Computed values

NaLiIn₂Te₄ (sodium lithium indium telluride) in I4̄, #82 was studied in HISS, where its computed smallest valence-to-conduction band gap at the same k-point equals 2.467 eV.
Fr₂NaAlF₆ (francium sodium aluminum fluoride) in Fm3̄m, #225 was studied in RS-DDH+SOC, where its computed smallest valence-to-conduction band gap at the same k-point equals 9.914 eV.
As measured, ZnSiAs2 (chalcopyrite, I-42d) at ambient pressure has a smallest direct gap of 2.13 eV (300 K, A transition, pseudodirect material). chalcopyrite zinc silicon arsenide (at 1.5 GPa) was studied in HSE06 hybrid DFT, where its computed smallest valence-to-conduction band gap at the same k-point equals 1.784 eV.
Within HSEsol, CsRb₂BiF₆ (cesium rubidium bismuth fluoride) in R3, #146 (+1% biaxial strain in the (0001) plane) is found to have a computed smallest valence-to-conduction band gap at the same k-point of 6.201 eV, an elastic strain energy of 0.682 meV/atom and a half-trace of the in-plane stress tensor (compression negative) of 0.475 GPa.
CdSnZn₂Te₄ (cadmium tin zinc telluride) in I4̄, #82 was studied in r2SCAN+rVV10+SOC, where its computed smallest valence-to-conduction band gap at the same k-point equals 1.377 eV.
Within evGW@r2SCAN, Li₂HgPbO₄ (lithium mercury lead oxide) in I4̄2m, #121 is found to have a computed smallest valence-to-conduction band gap at the same k-point of 1.849 eV.
MgP2 in Pna21 was studied in HISS+SOC, where its computed smallest valence-to-conduction band gap at the same k-point equals 2.609 eV.
Ca₄OS₃ in Pmn2₁, #31 was studied in HSE06 hybrid DFT, where its computed smallest valence-to-conduction band gap at the same k-point equals 3.915 eV.